Computed values

Formula; Space group; System; Theory; La magnetic moment in the lowest-energy configuration [μ_B]; Defect-induced volume change upon relaxation, lowest-energy state [Å^3]; Shortest La–Ta interatomic distance in the most stable configuration [Å]; Shortest La–C interatomic distance in the most stable configuration [Å]
Ta₂C; #164; vacancy-mediated migration of lanthanum, replacing tantalum, with a tantalum-site vacancy as its partner; r2SCAN; 0; 4.9; 2.85; 2.90